Formula; Space group; System; Functional; Remark; E_surf [J m⁻²]
(001) NaBa₄Al₂B₈O₁₈Cl₃ surface; #102; -; r²SCAN; -; 1.07
(111) CaNi₂SiP surface; #129; NSP calculation; r²SCAN; -; 1.39
(10-10) Sc₃AlN₂ surface; #194; -; r²SCAN; -; 1.38
(221) K₂AsH surface; #63; -; r²SCAN; -; 0.20
(110) NiGaGe surface; #216; NSP calculation; r²SCAN; -; 1.24
(102) NiPd₃S₄ surface; #84; NSP calculation; r²SCAN; -; 1.06
Sm2HgO4; C2/m; (001) surface; r²SCAN; -; 0.62
Ta2GaC MAX phase; P63/mmc; (10-10) surface; r²SCAN; -; 2.06
(101) chalcopyrite BeGeP₂ surface; -; -; r2SCAN+rVV10; -; 1.32
(110) Ag₂InGaS₄ surface; #82; -; r2SCAN+rVV10; -; 0.90
(102) V₅GeSi₂ surface; #140; -; GGA-PBEsol; -; 2.64
(10-14) Rh₂O₃ surface; #167; -; r²SCAN; -; 1.94
(100) Ag₈Cd₃Ge₄WTe₁₂Se₄ surface; #8; -; r2SCAN+rVV10; -; 0.35
(113) La₃BiCu₂O₈ surface; #38; -; r²SCAN; may be polar; 0.84
PbSn3O5; P21; (101) surface; r²SCAN; -; 0.03
Dy4Cu3Ga; Im-3m; (111) surface; r²SCAN; -; 1.32
(111) SrScF₅ surface; #15; -; r²SCAN; -; 0.45
(111) HfMoZn₄ surface; #216; -; r²SCAN; -; 1.89
SrSc2O; R-3m; (10-14) surface; r²SCAN; -; 0.48
(111) FeCo₃Ga₄ surface; #123; -; r²SCAN; -; 1.72
As4Te4; P21/c; (021) surface; r2SCAN+rVV10; -; 0.21
(110) Pt2Mo-type MoNi₂ surface; #71; NSP calculation; r²SCAN; -; 2.47
(01-12) Co₃Al₃Si surface; #166; -; r²SCAN; -; 1.97
(210) Nb₃Al₂N surface; #213; -; r²SCAN; -; 2.37